{"formula": "amorphous SiO2 with 4.1 OH per nm²", "case": "C atom (in a molecule with no bond to the surface; bonded to O and 3 C) of intact adsorbed tBuOH, coverage 0.69 per nm²", "xc": "PBEsol ΔSCF on r²SCAN+rVV10 geometries", "remark": "its lab check passed, but had no case like this; one small patch, and a learned potential made the glass; the surface is metastable, as it has a lower form", "C 1s binding energy (referenced to the vacuum level of the adsorbate-free surface, calibrated to one measured line) [eV]": 292.37}
{"formula": "clean anatase TiO₂(101) surface", "case": "C atom (in C9H21O3Ti; bonded to H, O and 2 C; C-O 1.45 Å, C-C 1.51 to 1.52 Å; one of 2 alike) of the adsorbed product of the step Ti(OiPr)4 → Ti(OiPr)3* + OiPr*, coverage 0.86 per nm²", "xc": "HSE06 ΔSCF on r²SCAN+rVV10 geometries", "remark": "its lab check passed, but had no case like this; the product may have lower forms", "C 1s binding energy (referenced to the vacuum level of the adsorbate-free surface, calibrated to one measured line) [eV]": 292.05}
{"formula": "hydroxylated alpha-phase Al₂O₃ (0001) with 15.3 × 10¹⁴ bridging OH groups per cm²", "case": "C atom (in a molecule with no bond to the surface; bonded to 4 C; C-C 1.51 to 1.54 Å) of intact adsorbed 2,2,6,6-tetramethyl-3,5-heptanedione (enol), coverage 0.73 per nm²", "xc": "r²SCAN ΔSCF on r²SCAN+rVV10 geometries", "remark": "its lab check passed, but had no case like this", "C 1s binding energy (referenced to the vacuum level of the adsorbate-free surface, calibrated to one measured line) [eV]": 290.68}
{"formula": "bare (010) face of beta-Ga₂O₃", "case": "C atom (in C4F5; bonded to F and 2 C, and to O of the surface) of reacted hexafluorobutadiene (split into F (on Ga) and C4F5 (on Ga and O)), coverage 0.73 per nm²", "xc": "r²SCAN ΔSCF on r²SCAN+rVV10 geometries", "remark": "its lab check passed, but had no case like this; the surface is metastable, as it has a lower form; other products may be lower", "C 1s binding energy (referenced to the vacuum level of the adsorbate-free surface, calibrated to one measured line) [eV]": 294.27}
{"formula": "NH₂/NH-terminated β-Si₃N₄(101̄0) with 4.5 NH₂ nm⁻² and 4.5 NH nm⁻²", "case": "C atom (bonded to 3 H and C; one of 2 alike) of intact adsorbed ZnEt2, coverage 0.76 per nm²", "xc": "r²SCAN ΔSCF on r²SCAN+rVV10 geometries", "remark": "its lab check passed, but had no case like this", "C 1s binding energy (referenced to the vacuum level of the adsorbate-free surface, calibrated to one measured line) [eV]": 288.63}
{"formula": "Si(100)-(2×1) with the dangling bond of every dimer atom saturated by one Cl", "case": "C atom (in C2H2; bonded to H and C, and to Si of the surface) of reacted C2H2 (turned into C2H2Cl (with Cl from the slab, on Si)), coverage 0.85 per nm²", "xc": "PBEsol ΔSCF on r²SCAN+rVV10 geometries", "remark": "other products may be lower", "C 1s binding energy (referenced to the vacuum level of the adsorbate-free surface, calibrated to one measured line) [eV]": 289.19}
{"formula": "clean AlN(101̄0) slab", "case": "C atom (in C2H6N; bonded to 3 H and N; C-N 1.42 Å) of the adsorbed product of the step Ti(NMe2)4 → Ti(NMe2)3* + NMe2*, coverage 1.08 per nm²", "xc": "PBEsol ΔSCF on r²SCAN+rVV10 geometries", "remark": "its lab check passed, but had no case like this; the product may have lower forms", "C 1s binding energy (referenced to the vacuum level of the adsorbate-free surface, calibrated to one measured line) [eV]": 290.53}
{"formula": "HfO₂(001) (monoclinic, fluorinated, bridging F: 7.6 nm⁻²)", "case": "C atom (in C4F5; bonded to 2 C, and to O of the surface) of reacted hexafluorobutadiene (split into C4F5 (on Hf and O) and F (on Hf)), coverage 0.95 per nm²", "xc": "r²SCAN ΔSCF on r²SCAN+rVV10 geometries", "remark": "its lab check passed, but had no case like this; one of several forms of this termination; the surface is metastable, as it has a lower form; other products may be lower", "C 1s binding energy (referenced to the vacuum level of the adsorbate-free surface, calibrated to one measured line) [eV]": 292.74}
{"formula": "bare 4H-SiC(11-20)", "case": "C atom (bonded to H and 2 C; one of 2 alike) of intact adsorbed pyridine, coverage 0.93 per nm²", "xc": "PBEsol ΔSCF on r²SCAN+rVV10 geometries", "C 1s binding energy (referenced to the vacuum level of the adsorbate-free surface, calibrated to one measured line) [eV]": 289.31, "XPS chemical shift of C 1s from the substrate component [eV]": 1.21}
{"formula": "clean In₀.₅Ga₀.₅As(110) slab", "case": "C atom (bonded to H and 2 C) of intact adsorbed hexafluoroacetylacetone (enol), coverage 0.69 per nm²", "xc": "HSE06 ΔSCF on r²SCAN+rVV10 geometries", "remark": "its lab check passed, but had no case like this; the alloy is an ordered stand-in", "C 1s binding energy (referenced to the vacuum level of the adsorbate-free surface, calibrated to one measured line) [eV]": 289.20}
{"formula": "ZrO₂(1̄11) (monoclinic, clean surface)", "case": "C atom (bonded to 3 H and C; one of 2 alike) of intact adsorbed acetone, coverage 0.75 per nm²", "xc": "PBEsol ΔSCF on r²SCAN+rVV10 geometries", "remark": "its lab check passed, but had no case like this; a bond of the surface opens", "C 1s binding energy (referenced to the vacuum level of the adsorbate-free surface, calibrated to one measured line) [eV]": 289.48}
{"formula": "uncovered (111) face of aluminum", "case": "C atom (in C3H9Pt; bonded to 3 H and Pt; C-Pt 2.13 Å; one of 2 alike) of reacted Pt(MeCp)Me3 (split into C3H9Pt (on Al) and C6H7 (on Al)), coverage 0.91 per nm²", "xc": "RPBE ΔSCF on r²SCAN+rVV10 geometries", "remark": "its lab check passed, but had no case like this; other products may be lower", "C 1s core-level binding energy (CLBE, Fermi-level reference, aligned to one measured peak) [eV]": 283.49}
{"formula": "fluorinated wurtzite ZnO(0001), with 5.6 bridging F per nm²", "case": "C atom (in C3H9Si; bonded to 3 H and Si; one of 3 alike) of reacted SiMe3Cl (split into C3H9FSi (with F from the slab, with no bond to the surface) and Cl (on Zn)), coverage 0.92 per nm²", "xc": "HSE06 ΔSCF on r²SCAN+rVV10 geometries", "remark": "its lab check passed, but had no case like this; the slab has an unscreened polarization field; the slab's own field lowers the top's lines by roughly 0.2 eV against the substrate's; other products may be lower", "C 1s binding energy (referenced to the vacuum level of the adsorbate-free surface, calibrated to one measured line) [eV]": 289.96}
{"formula": "Ti₃AlC(001)/m-HfO₂(001)/Ti₃AlC(001) stack", "case": "C atom (bonded to 5 Ti at 2.00 to 2.11 Å; 2.0 Å from the defect's centre; 2.2 Å into the electrode from the electrode's other outer plane) at a Ti vacancy (4.1 Å into the electrode from the electrode's outer plane) in a stack", "xc": "PBEsol ΔSCF on r²SCAN geometries", "remark": "atoms' shifts narrowly missed their lab check; one small model of the interface; the stack's own moments are left out", "C 1s XPS peak position in binding energy (E_F = 0, calibrated to one measured peak) [eV]": 281.96, "ΔE_B(C 1s) relative to the electrode-interior average without the defect [eV]": -0.38, "C 1s core-level shift in the initial-state approximation, relative to the average for atoms inside the electrode in the absence of the defect [eV]": -0.27, "contribution of final-state effects to the carbon 1s XPS shift from the mean peak position inside the electrode of the defect-free system [eV]": -0.11}
{"formula": "uncovered (111) face of copper", "case": "C atom (bonded to 3 H and C; one of 6 alike) of intact adsorbed W(NtBu)2(NMe2)2, coverage 0.67 per nm²", "xc": "r²SCAN ΔSCF on r²SCAN+rVV10 geometries", "remark": "its lab check passed, but had no case like this; the hole is probably overscreened in this small cell; a charge-transfer final state, so the main line may lie higher", "C 1s core-level binding energy (CLBE, Fermi-level reference, aligned to one measured peak) [eV]": 285.21}
{"formula": "uncovered (111) face of platinum", "case": "C atom (in CH3; bonded to 3 H, and to Pt of the surface) of the adsorbed product of the step SiMe3* → SiMe2* + Me* (earlier: SiMe3(NMe2) dissociates at its bond to NMe2), coverage 0.94 per nm²", "xc": "PBEsol ΔSCF on r²SCAN+rVV10 geometries", "remark": "its lab check passed, but had no case like this; the program warned about the relaxation's electronic state; the product may have lower forms", "C 1s core-level binding energy (CLBE, Fermi-level reference, aligned to one measured peak) [eV]": 283.20}
{"formula": "uncovered (110) face of tungsten", "case": "C atom (bonded to H, 2 C and Mo; C-C 1.39 to 1.42 Å, C-Mo 2.42 Å; one of 5 alike) of intact adsorbed Mo(C6H6)2, coverage 0.88 per nm²", "xc": "PBEsol ΔSCF on r²SCAN+rVV10 geometries", "remark": "its lab check passed, but had no case like this; partly dissociated, with a bond stretched by over 18%; a charge-transfer final state, so the main line may lie higher", "C 1s core-level binding energy (CLBE, Fermi-level reference, aligned to one measured peak) [eV]": 285.08}
{"formula": "bare Ta(110)", "case": "C atom (in C5H5Ru; bonded to H, 2 C and Ru; one of 5 alike) of the adsorbed product of the step RuCp2 → Ru(C5H5)* + C5H5*, coverage 0.81 per nm²", "xc": "PBEsol ΔSCF on r²SCAN+rVV10 geometries", "remark": "its lab check passed, but had no case like this; the product may have lower forms", "C 1s core-level binding energy (CLBE, Fermi-level reference, aligned to one measured peak) [eV]": 284.35}
{"formula": "uncovered (111) face of rhodium", "case": "C atom (bonded to H and 2 C, and to Rh of the surface; one of 4 alike) of intact adsorbed HfCp(NMe2)3, coverage 1.01 per nm²", "xc": "r²SCAN ΔSCF on r²SCAN+rVV10 geometries", "remark": "its lab check passed, but had no case like this; partly dissociated, with a bond stretched by over 18%", "C 1s core-level binding energy (CLBE, Fermi-level reference, aligned to one measured peak) [eV]": 284.04}
{"formula": "uncovered (111) face of iridium", "case": "C atom (in C10H9Co2O4; bonded to 2 C and 2 Co) of reacted dicobalt hexacarbonyl tert-butylacetylene (split into C10H9Co2O4 (on Ir), 2 × CO (on Ir) and H (on Ir)), coverage 0.63 per nm²", "xc": "PBEsol ΔSCF on r²SCAN+rVV10 geometries", "remark": "its lab check passed, but had no case like this; other products may be lower", "C 1s core-level binding energy (CLBE, Fermi-level reference, aligned to one measured peak) [eV]": 283.70}
{"formula": "(0001) face of ruthenium with 25% of its hcp hollows filled by oxygen in a 2×2 superstructure", "case": "C atom (in CH3; bonded to 3 H, and to Ru of the surface) of the adsorbed product of the step InMe3 → InMe2* + Me*, coverage 0.99 per nm²", "xc": "RPBE ΔSCF on r²SCAN+rVV10 geometries", "remark": "its lab check passed, but had no case like this; the product may have lower forms", "C 1s core-level binding energy (CLBE, Fermi-level reference, aligned to one measured peak) [eV]": 283.24}
{"formula": "GaN(10-10), with one F on each top Ga and one H on each top N", "case": "C atom (in C8H25HfN4; bonded to 3 H and N; one of 8 alike) of reacted Hf(NMe2)4 (turned into C8H25HfN4 (with H from the slab, on F)), coverage 1.01 per nm²", "xc": "HSE06 ΔSCF on r²SCAN+rVV10 geometries", "remark": "its lab check passed, but had no case like this; other products may be lower", "C 1s binding energy (referenced to the vacuum level of the adsorbate-free surface, calibrated to one measured line) [eV]": 291.40}
{"formula": "bare Co(0001)", "case": "C atom (bonded to H and 2 C, and to 2 Co of the surface) of intact adsorbed benzotriazole, coverage 1.19 per nm²", "xc": "PBEsol ΔSCF on r²SCAN+rVV10 geometries", "remark": "its lab check passed, but had no case like this", "C 1s core-level binding energy (CLBE, Fermi-level reference, aligned to one measured peak) [eV]": 284.95}
{"formula": "pristine bixbyite-type In₂O₃(111)", "case": "C atom (bonded to O and 2 C) of intact adsorbed hexafluoroacetylacetone (enol), coverage 0.56 per nm²", "xc": "HSE06 ΔSCF on r²SCAN+rVV10 geometries", "remark": "its lab check passed, but had no case like this", "C 1s binding energy (referenced to the vacuum level of the adsorbate-free surface, calibrated to one measured line) [eV]": 291.92}